Simulation summary

| formula | symmetry | case | method | remark | result |
|---|---|---|---|---|---|
| orthorhombic Fe2Mn | Cmcm | - | PBEsol | - | lowest optical-branch frequency at the BZ center (negative for an imaginary mode) 170.9 cm^-1 |
| tetragonal TiVSi | I4/mmm | - | HSE03 | - | computed band gap 0.00 eV |
| orthorhombic GaZnVHf | F222 | - | PBEsol | - | mean atomic volume 15.4 Å³ per atom |
| monoclinic AsSeF | P2_1/m | - | r²SCAN+D3(BJ) | doubtful | effective mass of electrons 0.54 mₑ |
| VMoPt4 | Pmmm | - | r²SCAN | - | mean atomic volume 14.8 Å³ per atom |
| monoclinic LaAcCs2Se3S | Pm | - | HSE06 | - | computed band gap 3.09 eV |
| trigonal Ta2Si | P-3m1 | - | MS-PBEl | - | mean atomic volume 17.3 Å³ per atom |
| orthorhombic BiTa5 | Cmmm | - | r²SCAN+D3(BJ)-ATM | - | density of electronic states g(E) within roughly 0.4 eV on either side of the Fermi level 0.652 states/eV per atom |
| tetragonal SnCd2GeP4 | I-4 | under biaxial strain of +2.4% in the (100) plane | OFR2 | - | computed band gap 0.57 eV |
| trigonal HgPb3S2Te2 | P3m1 | - | PET-OMat-S (machine-learned potential) | - | stiffness matrix element C11 34.72 GPa; stiffness matrix element C12 35.77 GPa; stiffness matrix element C13 24.47 GPa; stiffness matrix element C33 21.62 GPa; stiffness matrix element C44 -0.94 GPa |
| tetragonal CdSr2O3 | I4/mmm | at 4 gigapascals | PBEsol | doubtful | static dielectric constant ε0 34.7 |
| rhombohedral Hg7Se5Te2 | R3m | - | Stillinger-Weber (force field) | without LO-TO splitting | maximum zone-center phonon frequency (no LO-TO splitting) 212 cm^-1 |